Simulation summary

Calculations on Hf4GaN2 (Cmcm) with DFT-r2SCAN yield an EFG Vzz (Ga) of 2.73 ×10²¹ V/m², a Ga-site field-gradient asymmetry parameter of 0.72, a Ga quadrupolar coupling magnitude of 11.3 MHz, a position of the highest-frequency peak in the gallium NQR spectrum of 6.10 MHz, an EFG Vzz (N) of -1.32 ×10²¹ V/m² and a N-site field-gradient asymmetry parameter of 0.77.
With DFT-r2SCAN, we obtain for Na3PaHf2S6 (C2/m) an EFG Vzz (Hf) of -2.51 ×10²¹ V/m², a Hf-site field-gradient asymmetry parameter of 0.41, a Hf quadrupolar coupling magnitude of 204 MHz and a position of the highest-frequency peak in the hafnium NQR spectrum of 43.1 MHz.
Calculations on RbBiIF3 (C2/m) with DFT-r2SCAN yield an EFG Vzz (Rb) of 1.92 ×10²¹ V/m², a Rb-site field-gradient asymmetry parameter of 0.39, a Rb quadrupolar coupling magnitude of 6.19 MHz, a position of the highest-frequency peak in the rubidium NQR spectrum of 3.17 MHz, an EFG Vzz (Bi) of -34.3 ×10²¹ V/m² and a Bi-site field-gradient asymmetry parameter of 0.92.
With DFT-r2SCAN, we obtain for Li5BrO6 (C2/m) an EFG Vzz (Br) of -0.87 ×10²¹ V/m², a Br-site field-gradient asymmetry parameter of 0.47, a Br quadrupolar coupling magnitude of 6.47 MHz and a position of the highest-frequency peak in the bromine NQR spectrum of 3.35 MHz.